First-principles data

PBEsol ΔSCF on r²SCAN+rVV10 geometries gives a surface Ta atom (bonded to 5 N, and to Cl of the adsorbate; 0.6 Å below the adsorbate-free surface's top heavy atom) beside reacted Cl2 (split into 2 × Cl (on Ta)) on clean c-TaN(100) with a distorted structure (areal coverage of 0.65 per square nanometer) (remark: its lab check passed, but had no case like this; the thin slab distorts; the surface is metastable, as it has a lower form; the slab is probably too thin, so it may be 0.4 eV off; other products may be lower) a Ta 4f7/2 BE shift from the substrate signal of -0.26 eV.

RPBE ΔSCF on r²SCAN+rVV10 geometries gives a Ta atom (bonded to 5 Br) of gaseous tantalum pentabromide (TaBr5) (single molecule in vacuum) (remark: its lab check passed, but lacked some of these elements; less sure for a transition metal in a compound) an EB(Ta 4f7/2) − EB(Ta 4f7/2 of Ta bonded to 5 Cl in gas-phase TaCl5) of -0.72 eV.